Within r2SCAN-D4/SMD//B3LYP-D4, the breaking of the Si-N bond in a cluster model of SiCN, Si(CH₃)(OH)₂-NHSiH₃, on reaction with HF in the aqueous phase (3 extra explicit H2O, [etchant] = 1 M, associative pathway) (remark: this method missed its lab check; ωB97M-V's Si-N barriers are far below those from measured etch rates) is found to have a ΔG‡(25 °C, largest rise from reactants or any earlier minimum) of 44.9 kJ mol⁻¹ and a log10 of the pseudo-first-order Eyring rate constant per bond in s⁻¹ at 25 °C and 1 mol/L etchant of 4.9. the aqueous cleavage of the Ge-Si bond of Ge(SiH3)(OH)2-SiH3 (a cluster model of SiGe) by NH3 (3 further explicit waters, etchant at 1 mol/L, direct path with no adduct) was studied in LC-ωPBE-D3(BJ)/SMD//B3LYP-D4 (remark: this method missed its lab check; ωB97M-V's barriers for Ge and SiGe are far above those from measured etch rates), where its ΔG‡(25 °C, largest rise from reactants or any earlier minimum) equals 151.6 kJ mol⁻¹ and its log10 of the pseudo-first-order Eyring rate constant per bond in s⁻¹ at 25 °C and 1 mol/L etchant equals -13.8. Within ωB97M-V/SMD//B3LYP-D4, the aqueous oxidation of the Si-Si bond of SiF-Si under the dimer of a nine-atom cage cut from Si(100) and capped with H (a cluster model of silicon) by H2O2 (3 more waters included explicitly, 1 mol dm⁻³ etchant, oxidation proceeds stepwise) (remark: this method missed its lab check) is found to have a ΔG‡(25 °C, largest rise from reactants or any earlier minimum) of 84.5 kJ mol⁻¹, a log10 of the pseudo-first-order Eyring rate constant per bond in s⁻¹ at 25 °C and 1 mol/L etchant of -2.0 and an Eyring log(k2/M⁻¹ s⁻¹) per bond at 25 °C and infinite dilution of -2.0. Within ωB97M-V/C-PCM//B3LYP-D4, the Ge-H cleavage reaction between F⁻(aq) and the Ge(SiH₃)(OH)₂-H cluster model of SiGe (explicit solvation by 3 further H2O, 1 mol dm⁻³ etchant, associative mechanism as an alternative to the lowest route found) (remark: this method missed its lab check; ωB97M-V's barriers for Ge and SiGe are far above those from measured etch rates) is found to have a ΔG‡(25 °C, largest rise from reactants or any earlier minimum) of 129.3 kJ mol⁻¹. Within ωB97M-V/SMD//B3LYP-D4, the aqueous cleavage of the Si-Si bond of SiH-Si at a corner of a ten-atom cage cut from silicon and capped with H, as on a (111) face (a cluster model of silicon) by HF (3 further explicit waters, etchant at 1 mol/L, associative path) (remark: this method missed its lab check) is found to have a ΔG‡(25 °C, largest rise from reactants or any earlier minimum) of 124.5 kJ mol⁻¹, a log10 of the pseudo-first-order Eyring rate constant per bond in s⁻¹ at 25 °C and 1 mol/L etchant of -9.0 and an Eyring log(k2/M⁻¹ s⁻¹) per bond at 25 °C and infinite dilution of -9.0. the Si(NH₂)₂F-NHSiH₃ + H2O reaction in aqueous solution (Si–N cleavage, silicon nitride cluster model) (no further explicit waters, etchant at 1 mol/L, associative path) was studied in ωB97M-V/SMD//B3LYP-D4 (remark: this method missed its lab check; probably overstates the barrier, as another protonated group would leave first; ωB97M-V's Si-N barriers are far below those from measured etch rates), where its ΔG‡(25 °C, largest rise from reactants or any earlier minimum) equals 116.6 kJ mol⁻¹ and its per-bond log10 TST rate (rate in s⁻¹) in water alone at T = 25 °C equals -7.6. Within PBE0-D3(BJ)/SMD//B3LYP-D4, the Si(OH)₃-NH₂ + H2O reaction in aqueous solution (Si–N cleavage, silicon nitride cluster model) (pure water, 4 explicit water molecules added, via the associative pathway) (remark: this method missed its lab check; ωB97M-V's Si-N barriers are far below those from measured etch rates) is found to have a ΔG‡(25 °C, largest rise from reactants or any earlier minimum) of 47.7 kJ mol⁻¹ and a per-bond log10 TST rate (rate in s⁻¹) in water alone at T = 25 °C of 4.4. Within r2SCAN-D4/SMD//B3LYP-D4, the aqueous oxidation of the Si-Si bond of Si(OH)2F-SiH3 (a cluster model of silicon) by HO2⁻ (3 further explicit waters, etchant at 1 mol/L, multistep oxidation) (remark: this method missed its lab check) is found to have a ΔG‡(25 °C, largest rise from reactants or any earlier minimum) of 26.4 kJ mol⁻¹ and a log10 of the pseudo-first-order Eyring rate constant per bond in s⁻¹ at 25 °C and 1 mol/L etchant of 8.2. the cleavage of the Si–Si bond in the Si cluster model Si(SiH₃)₂(OH)-SiH₃ by aqueous OH⁻ (3 extra explicit H2O, [etchant] = 1 M, associative pathway) was studied in DLPNO-CCSD(T)/CBS//B3LYP-D4 plus ωB97M-V/SMD solvation (remark: this method missed its lab check), where its ΔG‡(25 °C, largest rise from reactants or any earlier minimum) equals 61.8 kJ mol⁻¹ and its log10 of the pseudo-first-order Eyring rate constant per bond in s⁻¹ at 25 °C and 1 mol/L etchant equals 2.0. Within ωB97M-V/SMD//B3LYP-D4, the aqueous cleavage of the Si-H bond of Si(SiH3)3-H (a cluster model of silicon) by HF2⁻ (3 further explicit waters, etchant at 1 mol/L, associative path) (remark: this method missed its lab check) is found to have a ΔG‡(25 °C, largest rise from reactants or any earlier minimum) of 83.4 kJ mol⁻¹, a log10 of the pseudo-first-order Eyring rate constant per bond in s⁻¹ at 25 °C and 1 mol/L etchant of -1.8 and an Eyring log(k2/M⁻¹ s⁻¹) per bond at 25 °C and infinite dilution of -1.8. the cleavage of the Si–O bond by aqueous F⁻ in the Si(OSiH₃)₂F-OSiH₃ cluster model of SiO₂ (explicit solvation by 3 further H2O, 1 mol dm⁻³ etchant, associative mechanism as an alternative to the lowest route found) was studied in LC-ωPBE-D3(BJ)/SMD//B3LYP-D4 (remark: this method missed its lab check), where its ΔG‡(25 °C, largest rise from reactants or any earlier minimum) equals 85.9 kJ mol⁻¹. Within ωB97M-V/SMD//B3LYP-D4, the aqueous cleavage of the Si-N bond of SiF3-N(SiH3)2 (a cluster model of silicon nitride) by H3PO4 with H3O⁺ (3 further explicit waters, etchant at 1 mol/L, its parts already together, associative path) (remark: this method missed its lab check; ωB97M-V's Si-N barriers are far below those from measured etch rates) is found to have a ΔG‡(25 °C, largest rise from reactants or any earlier minimum) of 35.4 kJ mol⁻¹ and a base-10 logarithm of the per-bond Eyring rate in s⁻¹ at 25 °C and a pre-associated etchant concentration of 1 mol L⁻¹ of 6.6.